| compound | symmetry | system | method | remark | result | measured |
|---|---|---|---|---|---|---|
| copper iodide (CuI) | P3m1, no. 156 | 2D form, 4-layer-thick film | LDA | doubtful | EA 3.45 eV | CuI (F-43m): electron affinity 3 eV |
| Al2Fe3Si3 | P-1, no. 2 | As at the Si position (11-fold site), 1/12 substitution | PBEsol | - | total magnetic moment per cell 0.998 μ_B; largest local spin magnetic moment μ_spin 0.233 μ_B | - |
| CdHgTe3Zn | Imm2, no. 44 | (100) surface plane, slab thickness = 4.5 Å | PET-OMat-S (machine-learned potential) | - | surface energy 0.13 J m⁻² | - |
| IrLi | P-6m2, no. 187 | (11-20) surface plane, slab thickness = 5.3 Å | PBEsol | - | surface energy 2.09 J m⁻² | - |